Simulation summary

Calculations on Ti$_2$GaB$_6$ (R-3m, rhombohedral) with PET-OMat-S (machine-learned potential) (remark: without LO-TO splitting) yield a top zone-centre optical mode of 917 cm^-1.
With r²SCAN, we obtain for nickel monophosphide (Cmcm, orthorhombic) (remark: without LO-TO splitting) a top zone-centre optical mode of 314 cm^-1.
Calculations on ScHOSe (P2$_1$/m, monoclinic) (same cell size and shape as YHOSe) with GGA-PBEsol (remark: without LO-TO splitting) yield a top zone-centre optical mode of 3449 cm^-1.
With vdW-DF3-opt2, we obtain for Sr$_2$SCl$_2$ (R-3m, rhombohedral) (same cell size and shape as Sr$_2$SBr$_2$) (remark: without LO-TO splitting) a top zone-centre optical mode of 232 cm^-1.
Calculations on Co3CuAl2 (P4mm) with r²SCAN (remark: doubtful; without LO-TO splitting) yield a top zone-centre optical mode of 334 cm^-1.
With HSE, we obtain for TaNb2Mo3 (P4/mmm) (remark: without LO-TO splitting) a top zone-centre optical mode of 261 cm^-1.
With DFT-LDA, we obtain for Pb$_3$Ga$_2$O$_6$ (I4/mmm, tetragonal) (remark: without LO-TO splitting) a top zone-centre optical mode of 587 cm^-1.
Calculations on GaB$_3$As$_2$PSb (Cm, monoclinic) with PET-OMat-S (machine-learned potential) (remark: without LO-TO splitting) yield a top zone-centre optical mode of 639 cm^-1.
Calculations on FeIn$_3$ (P4$_2$/mnm, tetragonal) with PET-OMat-S (machine-learned potential) (remark: without LO-TO splitting) yield a top zone-centre optical mode of 251 cm^-1.
With DFT-LDA, we obtain for ordered Cd$_{0.5}$Zn$_{0.5}$S$_{0.5}$Se$_{0.5}$ (R3m, rhombohedral) (remark: without LO-TO splitting) a top zone-centre optical mode of 341 cm^-1.
Calculations on W$_3$Ir (Pm-3n, cubic) with PET-OMAD-S (machine-learned potential) (remark: without LO-TO splitting) yield a top zone-centre optical mode of 242 cm^-1.
Calculations on AgPtPd$_2$ (P4/mmm, tetragonal) with GGA-PBEsol (remark: without LO-TO splitting) yield a top zone-centre optical mode of 219 cm^-1.
Calculations on Li$_4$CuSi (P4/mmm, tetragonal) with GGA-PBEsol (remark: without LO-TO splitting) yield a top zone-centre optical mode of 382 cm^-1.
Calculations on SrMgAg$_5$ (I-4m2, tetragonal) with r²SCAN (remark: without LO-TO splitting) yield a top zone-centre optical mode of 256 cm^-1.
Calculations on ZnBiI (Cmcm) (on the lattice of ZnSbI) with rVV10 (remark: without LO-TO splitting) yield a top zone-centre optical mode of 191 cm^-1.
With r²SCAN, we obtain for HfMoN (P4/nmm) (remark: without LO-TO splitting) a top zone-centre optical mode of 582 cm^-1.